DFT results

r2SCAN+rVV10//rev-vdW-DF2 run on the reaction CH3CHCH2* → CH3CHCH* + H* on Al/Sc-terminated Al3Sc(111) (remark: the same calculation in rev-vdW-DF2 missed its lab check) finished: intrinsic activation energy of the surface step, from the adsorbed reactant = 0.97 eV, transition-state level on the energy profile, with the gas-phase reactant as zero = -0.03 eV
r2SCAN+rVV10//rev-vdW-DF2 run on reaction Ir(Me-amd)(CO)2* → Ir(Me-amd)(CO)* + CO* on Si-terminated IrSi(011) (axes b < a < c), Me-amd: N,N'-dimethylacetamidinate (remark: the same calculation in rev-vdW-DF2 missed its lab check) finished: intrinsic activation energy of the surface step, from the adsorbed reactant = 0.79 eV, transition-state level on the energy profile, with the gas-phase reactant as zero = -3.36 eV
rev-vdW-DF2 run on bond scission in adsorbed CH2 yielding CH* + H* on the Si/Ti-terminated (131) plane of the C54 polymorph of TiSi2 (Miller indices for a < b < c) (remark: this method missed its lab check) finished: intrinsic activation energy of the surface step, from the adsorbed reactant = 0.80 eV
r2SCAN+rVV10//rev-vdW-DF2 run on Si2Cl6* → 2 SiCl3* on Si-terminated Mo5Si3(110) (remark: the same calculation in rev-vdW-DF2 missed its lab check; the path may rise further; a lower path, on which other bonds change too, may exist; only an estimate, as no saddle converged) finished: intrinsic activation energy of the surface step, from the adsorbed reactant = 0.68 eV, transition-state level on the energy profile, with the gas-phase reactant as zero = 0.13 eV
optB88-vdW//rev-vdW-DF2 run on AlFI3(ads) → AlFI2(ads) + I(ads) on Al-terminated Al3Ti(110) (remark: the same calculation in rev-vdW-DF2 missed its lab check) finished: intrinsic activation energy of the surface step, from the adsorbed reactant = 0.58 eV
r2SCAN+rVV10//rev-vdW-DF2 run on SiI2(CH3)2* → SiI2CH3* + CH3* on Mo(110) (remark: the same calculation in rev-vdW-DF2 missed its lab check; the path may rise further; it probably has a faster way to split; only an estimate, as no saddle converged; further bonds break past the saddle) finished: intrinsic activation energy of the surface step, from the adsorbed reactant = 0.36 eV, transition-state level on the energy profile, with the gas-phase reactant as zero = -1.25 eV
rev-vdW-DF2 run on the reaction SiCl4* → SiCl3* + Cl* on Ir(111) (remark: this method missed its lab check; the saddle is mainly another motion than the bond's breaking) finished: intrinsic activation energy of the surface step, from the adsorbed reactant = 0.53 eV, transition-state level on the energy profile, with the gas-phase reactant as zero = 0.06 eV
rev-vdW-DF2 run on H loss from MoO(OH)* to give MoO2* and H* on the Si-terminated (10-11) facet of hexagonal-phase MoSi2 (remark: this method missed its lab check) finished: intrinsic activation energy of the surface step, from the adsorbed reactant = 0.64 eV
r2SCAN+rVV10//rev-vdW-DF2 run on the reaction BH2OC(CH3)(CHC(CH3)(O))* → acac* + BH2* on Cu(111), acac: acetylacetonate (remark: the same calculation in rev-vdW-DF2 missed its lab check) finished: intrinsic activation energy of the surface step, from the adsorbed reactant = 0.91 eV, transition-state level on the energy profile, with the gas-phase reactant as zero = 0.30 eV
rev-vdW-DF2 run on cyclo[C(CHCH)CHCHCHCHCH]_ads → cyclo[C(CHC)CHCHCHCHCH]_ads + H_ads at the ruthenium (10-15) surface (remark: this method missed its lab check) finished: intrinsic activation energy of the surface step, from the adsorbed reactant = 0.38 eV
rev-vdW-DF2 run on reaction Ta((CH3)3CN)(N(CH3)2)3* → Ta((CH3)3CN)(N(CH3)2)2* + N(CH3)2* on N-terminated ε-TaN(10-11) (remark: this method missed its lab check) finished: intrinsic activation energy of the surface step, from the adsorbed reactant = 0.05 eV, transition-state level on the energy profile, with the gas-phase reactant as zero = -3.98 eV
r2SCAN+rVV10//rev-vdW-DF2 run on *CH3NCH → *CH2NCH + *H on the Hf/N-terminated HfN(100) facet (remark: the same calculation in rev-vdW-DF2 missed its lab check; the program warned about an electronic state) finished: intrinsic activation energy of the surface step, from the adsorbed reactant = 1.16 eV